Compound; Symmetry; Case; Theory; Remark; Result
cubic TiRu; No. 221; niobium impurity atoms dissolved, chemical potentials bounded by the elemental phases or spontaneous vacancy formation, competing compounds not considered; r2SCAN meta-GGA; this method missed its lab check; "equilibrium activation energy of diffusion by Ti vacancies, from its most stable site (Ru-rich) 4.99 eV; equilibrium activation energy of diffusion by Ti vacancies, from its most stable site (Ti-rich) 7.48 eV"
hydrogen interstitial (H_i) in a-In-W-Zn-O with In:W:Zn = 3:1:2; -; realization no. 2 of the 155-atom cell, electron chemical potential at the CBM, atomic reference ½H2; r2SCAN meta-GGA; "a learned potential made the glass; not checked against measurements; includes a lasting rearrangement of the glass"; formation energy at the most stable site (charge -1, as a hydroxyl beside two trapped electrons) -0.66 eV
VP2; C2/m; r2SCAN structure, axes b < c < a; r2SCAN + Boltzmann transport with a constant mean free path; not checked against measurements; "transverse orbital magnetoresistance Δρ/ρ (averaged over three axes, with field times mean free path at 100 T nm) 4.4 %; transverse orbital magnetoresistance Δρ/ρ (averaged over three axes, with field times mean free path at 1000 T nm) 100 %; longitudinal orbital magnetoresistance Δρ/ρ (averaged over three axes, with field times mean free path at 100 T nm) 1.5 %; longitudinal orbital magnetoresistance Δρ/ρ (averaged over three axes, with field times mean free path at 1000 T nm) 22 %"
gaseous Sn(CH3O)3(CH3); -; -; ωB97X-D3(BJ); -; dipole moment 0.14 D
surface dissociation step HCO* + * → CH* + O* on Si/Ti-terminated Ti5Si3(0001); -; -; rev-vdW-DF2; "not checked against measurements; the program warned about an electronic state; an adsorbed atom has sunk below the surface"; reaction energy (each species adsorbed separately) -2.53 eV
Ru(tmm)(CO)3 adsorbed on Ru(0001) precovered with 7.5 CO per nm²; -; 1.59 nm² cell, tmm: trimethylenemethane; RPBE//rev-vdW-DF2; the same calculation in rev-vdW-DF2 missed its lab check on clean surfaces; adsorption energy (negative if bound) 1.39 eV
SiO2(101) (α-cristobalite, 4.9 single silanols/nm²); -; "band of the skeletal bend at N bonded to two C and Sn (mixed with the Sn-N stretch of N bonded to two C and Sn; skeletal bend at Sn bonded to three N and O; one mode per cell) at the reacting site after the step O-SiMe3* + Sn(NMe2)4 → O-Sn(NMe2)3* + SiMe3(NMe2) (earlier: SiMe3(NMe2) binds at O-H and loses NMe2 as HNMe2), lateral cell size 1.6 nm²"; DFT (PBEsol); "such values missed their lab check in r2SCAN+rVV10; the product may have lower forms"; harmonic wavenumber 301 cm-1
shorted thin-film capacitor of wurtzite-structured AlN(0001) with Ti-terminated TiN(111) as top and bottom electrodes; -; 8 cation planes thick, rock-salt TiN strained to fit the film, abrupt single-domain model, with 1/3 N added for each outermost cation at its top interface, polarized away from the top interface; TASK on r2SCAN+rVV10 geometries; the same calculation in HSE06 missed its lab check; "electron barrier (interface that the polarization points away from) 3.71 eV; electron barrier (interface that the polarization points toward) 3.28 eV; hole barrier (interface that the polarization points away from) 2.28 eV; hole barrier (interface that the polarization points toward) 2.72 eV"
alpha-Al2O3; R-3c; Cl on O's site next to F on O's site, charge +1, spin 1/2, about C1 symmetry, nucleus: Al with 4 O at 1.77 to 2.01 Å and 1 Cl at 2.18 Å, 2.56 Å from the atom with the most spin; DD-PBE0 on HSE06 geometries; this charge is never the stable one; net spin on the atom (in its Voronoi cell) 0.237 electrons
F segregated to the Σ3 (112)[1-10] coherent twin STGB in body-centred cubic W; -; solute coverage 1.36 atoms/nm²; DFT (PBEsol); the same calculation in r2SCAN missed its lab check; segregation energy from its most stable site in bulk W (negative if bound) (most stable site) -1.02 eV
amorphous multicomponent oxide with In, Ga and Zn cations in a mole ratio of 4:2:3; -; "Zn atom (neighbours O at 1.92, 1.99 and 2.00 Å; H at 1.58 Å; nearest metal In at 3.02 Å; 1.58 Å from the defect) at an O vacancy with one H 3.7 Å away (charge -1; as H on metal; the missing O was bonded to 1 In, 1 Ga and 2 Zn; the metals nearest to the vacant site are Zn at 1.6 Å, In at 2.0 Å, In at 2.2 Å, Zn at 2.3 Å and Ga at 3.0 Å)"; LAK ΔSCF on r2SCAN geometries; "not checked against measurements; a learned potential made the glass; it may ionize in a larger cell; metals trap two of the electrons, and in HSE06 such forms are almost never as stable as charge +1; without the cell's charged background, about 0.2 eV higher per unit of positive charge"; core-level Zn 2p binding-energy shift (relative to its element's mean in the defect-free film) -0.13 eV
gaseous GaMe2(SiH3); -; name: dimethyl(silyl)gallium; binary-encounter-Bethe (BEB) theory on G0W0 levels//ωB97X-D3(BJ); not checked against measurements; electron energy at the peak of the ionization cross section 66 eV
cubic diamond (C); -; Mg–Be complex (Mg_C–Be_C), charge +1, spin 1/2, about Cs symmetry, nucleus: C with 3 C at 1.47 to 1.51 Å and 1 Mg at 2.06 Å, 2.84 Å from the atom with the most spin; HSE06 hybrid DFT; -; "isotropic ¹³C hyperfine coupling a -13.4 MHz; axial ¹³C hyperfine coupling b (A∥ = a + 2b) -18.7 MHz; net spin on the atom (in its Voronoi cell) -0.168 electrons; net s spin on the atom (in its PAW sphere) -0.005 electrons; net p spin on the atom (in its PAW sphere) -0.103 electrons"
wurtzite GaN; P63mc; Fe on Ga's site next to interstitial N, charge 0, spin 2, about Cs symmetry, nucleus: Ga with 4 N at 1.86 to 1.92 Å, 3.49 Å from the atom with the most spin; DD-PBE0 on HSE06 geometries; -; "quadrupole coupling eQVzz/h of ⁶⁹Ga 27.5 MHz; net spin on the atom (in its Voronoi cell) -0.004 electrons"
amorphous In-Ga-O with In:Ga = 1:2; -; "O atom (of a hydroxyl; neighbours Ga at 1.90 Å (which has 4 O), Ga at 2.15 Å (6 O), In at 2.59 Å (5 O); H at 0.986 Å; 0.99 Å from the defect) at interstitial H (charge +1; as a hydroxyl; nearest metals Ga at 2.3 Å, Ga at 2.7 Å, In at 2.7 Å, Ga at 2.8 Å and Ga at 2.9 Å)"; LAK ΔSCF on r2SCAN geometries; "a learned potential made the glass; includes a lasting rearrangement of the glass; without the cell's charged background, about 0.2 eV higher per unit of positive charge"; core-level O 1s binding-energy shift (relative to its element's mean in the defect-free film) 1.33 eV
amorphous In-Ga-Zn oxide (In:Ga:Zn = 1:3:6); -; "O atom (of a hydroxyl; neighbours Zn at 2.01 Å (which has 4 O), Zn at 2.01 Å (4 O), Ga at 2.03 Å (5 O); H at 0.997 Å; 1.0 Å from the defect) at interstitial H (charge +1; as a hydroxyl; nearest metals Zn at 2.3 Å, Zn at 2.4 Å, Ga at 2.5 Å, Zn at 2.6 Å and Ga at 2.7 Å)"; LAK on r2SCAN geometries; "such values missed their lab check; a learned potential made the glass"; "quadrupole coupling C_Q of ¹⁷O -4.50 MHz; field-gradient asymmetry η 0.40"